Simulation summary

Formula  Symmetry  System  Method  Remark  Result
romarchite (tin monoxide)  -  Ru in an interstitial position  DD-RSH-CAM  an unsure finite-size correction; a lower state may be missing; less sure for a partly filled d or f shell; a charge may not be stable; the host's gap may be too wide; this method missed its lab check  (2+/+) defect level above the top of the valence band 0.28 eV; (2+/+) defect level below the bottom of the conduction band 0.22 eV; (+/0) defect level above the top of the valence band 0.47 eV; (+/0) defect level below the bottom of the conduction band 0.03 eV
3C-silicon carbide  F4̄3m  F replacing C, ground-state configuration in each charge state  HSE06  not checked against measurements  (2+/+) defect level above the top of the valence band 1.20 eV; shift per unit pressure of the (+2/+1) defect level measured from the valence band edge, ET − EV -4 meV/GPa; pressure coefficient of EC − ε(+2/+1) 2 meV/GPa
a vacancy of S in free-standing monolayer WS2 (2H) under 4% biaxial tension  -  -  rev-vdW-DF2  such values missed their lab check  (0/−) defect level above the top of the valence band 1.27 eV; (0/−) defect level below the bottom of the conduction band -0.26 eV; (0/-1) charge transition level relative to the vacuum level -4.47 eV
w-aluminum nitride  -  Ge replacing Al, spin magnetic moments of 0 and 1 μB in charge states +1 and 0, respectively  HISS  one charge is never the lowest (negative U); this method missed its lab check  (+/0) defect level above the top of the valence band 5.93 eV; (+/0) defect level below the bottom of the conduction band 0.69 eV
β-silicon nitride  -  Ba replacing Si  r2SCAN with HSE06 band edges + a polaron self-interaction correction  the host's gap may be too narrow  (−/2−) defect level above the top of the valence band 2.61 eV; (−/2−) defect level below the bottom of the conduction band 3.16 eV
t-zirconia  -  Pb replacing Zr  HSE06  spin-orbit coupling matters here, and is left out; the host's gap may be too narrow  (0/2−) defect level above the top of the valence band 3.04 eV; (0/2−) defect level below the bottom of the conduction band 2.70 eV
wurtzite GaN  P63mc  interstitial W, in its lowest form at each charge  DD-r2SCAN  not checked against measurements  (3+/2+) defect level above the top of the valence band 1.86 eV; shift per unit pressure of the (+3/+2) defect level measured from the valence band edge, ET − EV 12 meV/GPa; pressure coefficient of EC − ε(+3/+2) 26 meV/GPa
bixbyite scandium oxide  -  Zn in an interstitial position  G₀W₀@r2SCAN + r2SCAN relaxation energies  a lower state may be missing; the host's gap may be too narrow; not converged with the cell's size; not checked against measurements  (2+/0) defect level above the top of the valence band 4.90 eV